Calculated properties

3C-silicon carbide, Cu_Si center, 3C polytype, charge +1, spin 1, about C3v symmetry, nucleus: C with 4 Si at 1.88 to 1.89 Å, 4.76 Å from the atom with the most spin, mean of 6 alike by r2SCAN on HSE06 geometries (remark: in a test radical the isotropic part was over 25% off the all-electron value) → isotropic ¹³C hyperfine coupling a 6.82 MHz, axial ¹³C hyperfine coupling b (A∥ = a + 2b) 2.30 MHz
cubic carbon (space group Fd-3m, #227), (Mg_C–Be_C) defect complex, charge 0, spin 1, about C3v symmetry, nucleus: C with 4 C at 1.53 to 1.54 Å, 2.39 Å from the atom with the most spin, mean of 6 alike by r2SCAN on HSE06 geometries (remark: in a test radical the isotropic part was over 25% off the all-electron value) → isotropic ¹³C hyperfine coupling a 12.9 MHz, axial ¹³C hyperfine coupling b (A∥ = a + 2b) 2.45 MHz